ordered W0.5Mo0.5O3, ultrathin sheet; HSE (remark: doubtful); ionization potential (IP) 9.80 eV
CaCdLi4Sn2 (R-3m, No. 166); SevenNet-0 (machine-learned potential); second-order elastic constant C11 49.45 GPa; second-order elastic constant C12 16.44 GPa; second-order elastic constant C13 17.12 GPa; second-order elastic constant C33 52.57 GPa; second-order elastic constant C44 -6.11 GPa
BeBrCl (Pbam, No. 55), -1% uniaxial strain along [001]; HSE06@PBE; computed smallest valence-to-conduction band gap at the same k-point 7.152 eV
Zr4Ti2NbN7 (R-3m), +0.5% biaxial strain in the (0001) plane; MACE-MPA-0 (machine-learned potential); V/N 11.3 Å³ per atom
3C-silicon carbide (F-43m, No. 216), -1.5% uniaxial strain along [001], other dimensions held; PBE+D3(BJ) (remark: doubtful: the result may have an error that comes from the set-up or the analysis); me* 0.30 m₀ [experiment: unstrained SiC (zincblende, F-43m): electron mass = 0.31 m_e]
Br6CsGe2K (Pm, No. 6), -3% uniaxial strain along [100]; GGA-PBEsol; computed band gap 2.82 eV
Al4As7In4Sb (Pm, No. 6), +1% biaxial strain in the (001) plane; GGA-PBE; cell parameter a 8.589 Å; lattice parameter b 4.300 Å; c-axis lattice parameter 11.88 Å; calculated density 4.592 g/cm³; avg. NN distance rNN 2.555 Å; shortest bond length from In to its first coordination sphere 2.648 Å
Sn2GeSi (P-4m2), +1% biaxial strain in the (001) plane, other dimensions held; PBE+D3(BJ) (remark: without LO-TO splitting); highest optical phonon frequency at Γ 319 cm-1